Calculations on one monolayer of Ge2STe in the SnS structure type, oriented with Ge,S above and Ge,Te below (zero polar displacement, clamped to the polar-phase cell) with PBEsol (remark: not checked against measurements; the gap closes away from the polar form, so it's sensitive to the k-mesh) yield an energy relative to the polar form of 161.61 meV per 4-atom cell.
With ωB97M-V/SMD//B3LYP-D4, we obtain for the first transition state in the aqueous cleavage of the Si-O bond of Si(OH)3-OC(O)CH3 (a cluster model of deposited SiO2) by HF with H3O⁺ (3 further explicit waters, etchant at 1 mol/L, its parts already together, associative path; at this point: Si-F forms and H transfer) a Si-O Wiberg bond order (bond to the leaving group) of 0.58, an intrinsic atomic orbital charge on the central Si of 1.93 e, an intrinsic atomic orbital charge on the leaving O of -0.68 e and a Si-F Wiberg bond order (forming bond) of 0.18.
With r2SCAN, we obtain for the perfect fcc lattice of copper (uniaxial extension normal to (22-1), 0 K, transverse dimensions held constant, no shearing, minimal periodic cell forbids slip, + = tension) a normal stress (at 30% strain) of 22.4 GPa and a normal stress (at 33% strain) of 21.5 GPa.
With HSE06, we obtain for the Be–Si complex (Be(B)–Si(B)) in hexagonal BN (at the measured lattice, charge -1, spin 1/2, about C1 symmetry, nucleus: B with 3 N at 1.40 to 1.47 Å, 2.54 Å from the atom with the most spin) (remark: this charge is never the stable one; in a test radical the isotropic part was over 25% off the all-electron value) a principal ¹¹B hyperfine value (smallest in size) of 1.21 MHz, a principal ¹¹B hyperfine value (middle in size) of -1.66 MHz, a principal ¹¹B hyperfine value (largest in size) of -3.39 MHz and a core-polarization part of the isotropic ¹¹B hyperfine coupling of -1.00 MHz.
With PBE0-D3(BJ) on r2SCAN+rVV10 geometries, we obtain for the reaction Si-O + HBr → Si-Br + H-O of one molecule with one Si-O bond in amorphous SiO2 of ordinary density, built by bond switching (lowest found in a search over such bonds) (remark: the same calculation in r2SCAN+rVV10 missed its lab check on reaction energies; the glass is a bond-switching model) a reaction energy (from the free gas and the empty glass, negative if favourable) of -0.20 eV.
With HSE06 on r2SCAN geometries, we obtain for an O atom (bonded to 1 In, 1 Ga and 1 Zn; 3.34 Å from the defect) at an O vacancy with one H 2.5 Å away (charge -1; as H on metal; the missing O was bonded to 4 In; the metals nearest to the vacant site are In at 1.9 Å, In at 2.0 Å, In at 2.5 Å, In at 2.7 Å and Ga at 3.6 Å) in amorphous InGaZnO4 with a low mass density of 5.53 g cm⁻³ (remark: such values missed their lab check; a learned potential made the glass; metals trap two of the electrons, and in HSE06 such forms are almost never as stable as charge +1; includes a lasting rearrangement of the glass) a quadrupole coupling C_Q of ¹⁷O of 5.69 MHz.
Calculations on B on Ge's site next to interstitial F in diamond-cubic Ge (space group Fd-3m) (at the measured lattice, charge 0, Cs symmetry, atom: the defect's B, with 1 F and 3 Ge as neighbours) with r2SCAN yield a single-atom (Einstein) wavenumber (stiffest axis, with all other atoms held) of 603 cm-1, a single-atom (Einstein) wavenumber (middle axis, with all other atoms held) of 557 cm-1 and a single-atom (Einstein) wavenumber (softest axis, with all other atoms held) of 553 cm-1.
Calculations on Al(CH2CHCH2)(C2H5)2(ads) → Al(CH2CHCH2)(C2H5)(ads) + C2H5(ads) on NiAl(100) with Al termination with harmonic transition-state theory on RPBE//rev-vdW-DF2 yield a log10 of the forward rate constant in s⁻¹ (200 °C) of 8.3, a log10 of the forward rate constant in s⁻¹ (300 °C) of 9.2, a log10 of the forward rate constant in s⁻¹ (400 °C) of 9.8, a log10 of the backward rate constant in s⁻¹ (300 °C, per site at unit coverages) of -0.8 and a log10 of the reaction probability per collision from the gas (300 °C) of -0.2.
With r2SCAN on HSE06 geometries, we obtain for Sc on Mg's site next to a vacancy of Mg in MgO (space group Fm-3m) (charge 0, spin 1/2, about Cs symmetry, nucleus: O with 5 Mg at 2.00 to 2.06 Å, 3.06 Å from the atom with the most spin, mean of 2 alike) (remark: HSE06, which gave the structure, may spread the hole too far; in a test radical the isotropic part was over 25% off the all-electron value) an isotropic ¹⁷O hyperfine coupling a of -6.61 MHz and an axial ¹⁷O hyperfine coupling b (A∥ = a + 2b) of -9.01 MHz.
With ωB97M-V//ωB97X-D3(BJ), we obtain for the pre-reaction complex of the gas-phase protolysis WO(NH2)2F2 + NH3 → WO(NH2)3F + HF (S = 0) (remark: not checked against measurements) an enthalpy at 298 K relative to the separated reactants of -71.1 kJ/mol.
With r2SCAN+rVV10, we obtain for the band of the bend of CH bonded to two C and Ir (the 5th highest in wavenumber of 5 such; 3 modes per cell) at the reacting site after the step RuCp2 → Ru(C5H5)* + C5H5* on bare (111)-oriented Ir (1.0 nm² per periodic cell) (remark: such values missed their lab check in r2SCAN+rVV10; the product may have lower forms) a harmonic wavenumber (intensity-weighted mean) of 832 cm-1 and a harmonic wavenumber with D in place of H of 598 cm-1.
Calculations on AlCl3(ads) → AlCl2(ads) + Cl(ads) over Cp-precovered (3.0 per nm²) Al/Sc-terminated Al3Sc(111) (slab cell with a surface area of 2.03 nm²) with harmonic transition-state theory on rev-vdW-DF2 (remark: this method missed its lab check on clean surfaces' barriers; the saddle has no imaginary mode on a rigid slab; the surface itself rearranges; may include a further rebuilding of the surface; may be too fast, as any rise to the separated fragments isn't counted) yield a log10 of the reaction probability per collision from the gas (300 °C, if the layer doesn't block it) of 0.0.